Calculated properties

formula & functional & remark & result \\
\hline
Al0.75Ga0.25As0.375P0.625/MgS on GaAs(110) & HSE06 + SOC & - & valence band offset (Al$_{0.75}$Ga$_{0.25}$As$_{0.375}$P$_{0.625}$ relative to MgS) 2.25 eV; calculated energy gap of Al$_{0.75}$Ga$_{0.25}$As$_{0.375}$P$_{0.625}$ 1.98 eV; calculated energy gap of MgS 4.53 eV \\
β-Al0.25Ga1.75O3/β-Al0.75In0.25GaO3 on β-Al0.25Ga1.75O3(010) & a dielectric-dependent hybrid + SOC & this method failed a lab check: barrier for holes & valence band offset (β-Al$_{0.25}$Ga$_{1.75}$O$_3$ relative to β-Al$_{0.75}$In$_{0.25}$GaO$_3$) 0.0239 eV \\
interface of PbSnO$_3$ with CaSnO$_3$, strained to KTaO$_3$ (001) & a dielectric-dependent hybrid + SOC & - & valence band offset (PbSnO$_3$ relative to CaSnO$_3$) 1.17 eV; calculated energy gap of PbSnO$_3$ 3.18 eV; calculated energy gap of CaSnO$_3$ 4.83 eV \\
interface of Al$_x$Ga$_{1-x}$N (x = 0.4375) with Al$_x$Ga$_{1-x}$N (x = 0.625), strained to AlN (0001) & HSE06 + SOC & this method failed a lab check: barrier for holes & valence band offset (Al$_{0.4375}$Ga$_{0.5625}$N relative to Al$_{0.625}$Ga$_{0.375}$N) 0.154 eV \\
interface of Ge with Al$_{0.8125}$Ga$_{0.1875}$As$_{0.8125}$Sb$_{0.1875}$, strained to GaAs (110) & HSE06 + SOC & - & valence band offset (Ge relative to Al$_{0.8125}$Ga$_{0.1875}$As$_{0.8125}$Sb$_{0.1875}$) 0.750 eV; calculated energy gap of Ge 0.711 eV; calculated energy gap of Al$_{0.8125}$Ga$_{0.1875}$As$_{0.8125}$Sb$_{0.1875}$ 1.48 eV \\
interface of In$_x$Ga$_{1-x}$N (x = 0.25) with GaN, strained to GaN (0001) & HSE06 + SOC & this method failed a lab check: barrier for holes & valence band offset (In$_{0.25}$Ga$_{0.75}$N relative to GaN) 0.271 eV \\
interface of Ge with Al$_x$Ga$_{1-x}$As (x = 0.75), strained to GaAs (110) & HSE06 + SOC & - & valence band offset (Ge relative to Al$_{0.75}$Ga$_{0.25}$As) 1.09 eV; calculated energy gap of Ge 0.711 eV; calculated energy gap of Al$_{0.75}$Ga$_{0.25}$As 1.95 eV \\
interface of β-(In$_x$Ga$_{1-x}$)$_2$O$_3$ (x = 0.125) with β-AlGaO$_3$, strained to β-Ga$_2$O$_3$ (−201) & a dielectric-dependent hybrid + SOC & this method failed a lab check: barrier for holes & valence band offset (β-In$_{0.25}$Ga$_{1.75}$O$_3$ relative to β-AlGaO$_3$) 0.298 eV \\
interface of β-Al$_{0.5}$In$_{0.25}$Ga$_{1.25}$O$_3$ with β-(Al$_x$Ga$_{1-x}$)$_2$O$_3$ (x = 0.375), strained to β-Al$_{0.75}$Ga$_{1.25}$O$_3$ (−201) & a dielectric-dependent hybrid + SOC & this method failed a lab check: barrier for holes & valence band offset (β-Al$_{0.5}$In$_{0.25}$Ga$_{1.25}$O$_3$ relative to β-Al$_{0.75}$Ga$_{1.25}$O$_3$) 0.300 eV \\
interface of Al$_{0.125}$Ga$_{0.875}$As$_{0.375}$Sb$_{0.625}$ with Ge$_{1-x}$Sn$_x$ (x = 0.0625), strained to ZnS$_{0.4}$Te$_{0.6}$ (110) & HSE06 + SOC & - & valence band offset (Al$_{0.125}$Ga$_{0.875}$As$_{0.375}$Sb$_{0.625}$ relative to Ge$_{0.9375}$Sn$_{0.0625}$) -0.147 eV; calculated energy gap of Al$_{0.125}$Ga$_{0.875}$As$_{0.375}$Sb$_{0.625}$ 0.822 eV; calculated energy gap of Ge$_{0.9375}$Sn$_{0.0625}$ 0.114 eV \\
interface of Zn$_x$Mg$_{1-x}$Se (x = 0.9375) with AlAs$_{1-x}$P$_x$ (x = 0.75), strained to GaAs$_{0.4375}$P$_{0.5625}$ (110) & HSE06 + SOC & - & valence band offset (Zn$_{0.9375}$Mg$_{0.0625}$Se relative to AlAs$_{0.25}$P$_{0.75}$) -0.110 eV; calculated energy gap of Zn$_{0.9375}$Mg$_{0.0625}$Se 2.37 eV; calculated energy gap of AlAs$_{0.25}$P$_{0.75}$ 2.11 eV \\
Al0.125Ga0.875As0.5Sb0.5/InP on InP(001) & HSE06 + SOC & - & valence band offset (Al$_{0.125}$Ga$_{0.875}$As$_{0.5}$Sb$_{0.5}$ relative to InP) 0.752 eV; calculated energy gap of InP 1.38 eV \\
interface of β-(Al$_x$Ga$_{1-x}$)$_2$O$_3$ (x = 0.125) with β-AlIn$_x$Ga$_{1-x}$O$_3$ (x = 0.5), strained to β-Ga$_2$O$_3$ (010) & a dielectric-dependent hybrid + SOC & this method failed a lab check: barrier for holes & valence band offset (β-Al$_{0.25}$Ga$_{1.75}$O$_3$ relative to β-AlIn$_{0.5}$Ga$_{0.5}$O$_3$) 0.0902 eV \\
interface of SrTiO$_3$ with SrZr$_x$Sn$_{1-x}$O$_3$ (x = 0.5), strained to GdScO$_3$ (001) & a dielectric-dependent hybrid + SOC & - & valence band offset (SrTiO$_3$ relative to SrZr$_{0.5}$Sn$_{0.5}$O$_3$) 1.02 eV; calculated energy gap of SrTiO$_3$ 3.40 eV; calculated energy gap of SrZr$_{0.5}$Sn$_{0.5}$O$_3$ 6.88 eV \\
KNbO3/SrZr0.75Ti0.25O3 on KTa0.5Nb0.5O3(001) & a dielectric-dependent hybrid + SOC & - & valence band offset (KNbO$_3$ relative to SrZr$_{0.75}$Ti$_{0.25}$O$_3$) 0.256 eV; calculated energy gap of KNbO$_3$ 2.90 eV; calculated energy gap of SrZr$_{0.75}$Ti$_{0.25}$O$_3$ 4.87 eV \\
interface of GaN with In$_x$Al$_{1-x}$N (x = 0.125), strained to GaN (10−10) & HSE06 + SOC & this method failed a lab check: barrier for holes & valence band offset (GaN relative to In$_{0.125}$Al$_{0.875}$N) 0.397 eV \\